Calculated properties

Q: What does hybrid DFT (HSE06) give for Au substituting for Mg in MgZn3SSe3 (Cm) (1 in 4)?
A: The calculated widest DOS gap near the Fermi level EF is 1.757 eV, the calculated energy separation between the highest filled and lowest empty states is 0.000 eV, the cell spin magnetic moment is 1 Bohr magnetons and the max. atomic spin moment ms is 0.230 Bohr magnetons.

Q: What does DFT (r2SCAN) give for phosphorus at the carbon position (P_C) (next to 3 Mo and 3 Ti) in C2 Mo1 Si1 Ti2 (P6̄m2, hexagonal) (on 1 of 16 sublattice sites)?
A: The a-axis length is 3.092 Å, the c lattice constant is 17.57 Å, the average distance from the dopant site to its 6 nearest neighbors is 2.348 Å and the per-atom volume change ΔV/V0 is 2.026 %.

Task: estimate the DFT (r2SCAN) result for a (100)-oriented surface of Hg1 Te5 Zn4 (I4̄m2, tetragonal) (d_slab = 6.5 Å).
Answer: γ_surf 0.30 J/m²

Task: estimate the hybrid DFT (HSE06) result for ruthenium at the iron position (Ru_Fe) in Fe1 Pt2 Sn4 (P1̄, triclinic) (on 1 of 4 sublattice sites).
Answer: substitution energy E_sub -0.13 eV